First-principles data

HBr on the Si(100)-(2×1):F surface, one F on every dimer atom, intact molecule, surface coverage 0.85 nm^-2
functional: r²SCAN+rVV10
net Bader charge on the adsorbate: 0.05 e
vacuum level shift on adsorption: -0.23 eV

clean Si-Co-Si trilayer-terminated CoSi2(111), C atom (in C8H21N2Si; bonded to 3 C and N; C-C 1.52 to 1.53 Å, C-N 1.52 Å) of reacted SiH2(NHtBu)2 (split into C8H21N2Si (on Co and Si) and H (on Co and Si)), surface coverage 0.91 nm⁻²
functional: r²SCAN ΔSCF on r²SCAN+rVV10 geometries
remark: not checked against measurements; other products may be lower
core-level C 1s binding-energy shift (relative to C bonded to N and 3 C in gaseous SiH2(NHtBu)2, after adding the adsorbate-free surface's work function): -0.03 eV
initial-state part of the C 1s shift (relative to C bonded to N and 3 C in gaseous SiH2(NHtBu)2, after adding the adsorbate-free surface's work function): 1.76 eV
final-state (screening) part of the C 1s shift (relative to C bonded to N and 3 C in gaseous SiH2(NHtBu)2, after adding the adsorbate-free surface's work function): -1.79 eV